Calculated properties

- GaScN2 in P3m1: PBEsol calculated energy gap 0.89 eV
- CdIn in Pmmn, No. 59: PBEsol calculated energy gap 0.00 eV
- h-BN in P63/mmc, +1.6% uniaxial strain along [11-20]: non-SCC DFTB+LJ (tight binding) calculated energy gap 3.39 eV; vs experiment: unstrained BN (hexagonal, P63/mmc): band gap = 5.9 eV
- InGa<sub>2</sub>Sb<sub>3</sub> in R3, No. 146: mBJ calculated energy gap 0.33 eV
- ZnGeO<sub>2</sub> in Cmc2<sub>1</sub>, No. 36: GW (G0W0@PBE) calculated energy gap 2.19 eV
- W<sub>2</sub>PdNi in Pmmm, No. 47: PBEsol calculated energy gap 0.00 eV
- MnFe<sub>2</sub>Ni<sub>3</sub> in Pmma, No. 51, -1.5% uniaxial strain along [001]: PBE calculated energy gap 0.00 eV
- zinc-blende BP in F-43m, -4.5% uniaxial strain along [111]: GFN1-xTB (tight binding) calculated energy gap 1.71 eV; vs experiment: unstrained BP (F-43m): band gap = 2.0 eV (298 K)
- manganese chloride in C2/m, No. 12, -3.6% biaxial strain in the (001) plane, other dimensions held: HSE06 calculated energy gap 4.66 eV
- Sb<sub>2</sub>SeTe<sub>2</sub>, free-standing 2D crystal, +3% biaxial strain in its plane: PBE+D3 calculated energy gap 0.55 eV
- Na<sub>6</sub>SiWO<sub>8</sub> in P2, No. 3, -0.5% biaxial strain in the (100) plane: r2SCAN calculated energy gap 3.43 eV
- Si3Ge2Sn in P3m1, +3.6% biaxial strain in the (0001) plane, other dimensions held: PBEsol0 calculated energy gap 0.00 eV
- GaB4P5 in Cm, +3.6% shear strain between [001] and [010]: PBE+D3 calculated energy gap 0.34 eV
- La<sub>2</sub>Al<sub>3</sub>In in Pmm2, No. 25, +2% biaxial strain in the (001) plane, other dimensions held: PBE calculated energy gap 0.00 eV
- In<sub>2</sub>GaN<sub>3</sub> in P3m1, No. 156: HSE06 calculated energy gap 0.66 eV
- SiPt in I-4m2, No. 119: PBE calculated energy gap 0.00 eV; vs experiment: SiPt (phase not stated): band gap = 0 eV (metallic, no gap)
- CsTlBr<sub>3</sub> in Fm-3m, No. 225: PBE calculated energy gap 0.39 eV
- Cs<sub>2</sub>SrV<sub>4</sub>O<sub>12</sub> in P4/mmm, No. 123, at 1.5 GPa: LDA calculated energy gap 2.56 eV
- CsKBr<sub>2</sub> in P-3m1, No. 164, +1.5% biaxial strain in the (0001) plane: GW (G0W0@PBE) calculated energy gap 6.66 eV
- V<sub>2</sub>MoO<sub>8</sub>, free-standing 2D crystal, +1% uniaxial strain along a shortest lattice vector: LDA calculated energy gap 1.19 eV
- 2H-tungsten telluride: PBE0 calculated energy gap 1.91 eV; vs experiment: WTe2 (1T'): band gap = 0.06 eV (monolayer, film, epitaxial, approximate, spin-orbit gap, STS and ARPES)
- ZrSn<sub>2</sub>S<sub>6</sub> in P-3m1, No. 164, at 3 GPa: LDA (VWN) calculated energy gap 0.46 eV
- Cu<sub>6</sub>B<sub>2</sub>C<sub>3</sub>O<sub>3</sub> in Pmm2, No. 25: LDA calculated energy gap 0.00 eV
- calcium pyrotantalate in Fd-3m, No. 227, +1.5% biaxial strain in the (111) plane, other dimensions held: PBEsol calculated energy gap 2.33 eV
- Sc<sub>4</sub>AlN<sub>5</sub> in I4/mmm, No. 139, at 7.5 GPa: HSE06 calculated energy gap 1.00 eV
- W<sub>2</sub>MoO<sub>9</sub> in Cmmm, No. 65: HSE06@PBE (remark: doubtful: the step to a band edge, which was taken from another method's bands, may not hold here) calculated energy gap 1.78 eV
- m-hafnia, -0.75% biaxial strain in the (001) plane: vdW-DF-cx calculated energy gap 4.03 eV; vs experiment: unstrained HfO2 (monoclinic, P21/c): band gap = 5.8 eV
- Al<sub>3</sub>NP<sub>2</sub> in I-4m2, No. 119: LDA calculated energy gap 0.80 eV
- Ga<sub>4</sub>Se<sub>3</sub>S in P-6m2, No. 187: PBE+D3 calculated energy gap 0.77 eV
- Ga<sub>2</sub>Sb<sub>2</sub>PAs<sub>3</sub> in Cm, No. 8: PBEsol+D3 calculated energy gap 0.00 eV
- cubic antiperovskite trisodium oxybromide: HSE06@PBE calculated energy gap 3.36 eV
- TaSbO<sub>5</sub> in Pm, No. 6, -4.5% biaxial strain in the (001) plane, other dimensions held: PBEsol calculated energy gap 1.76 eV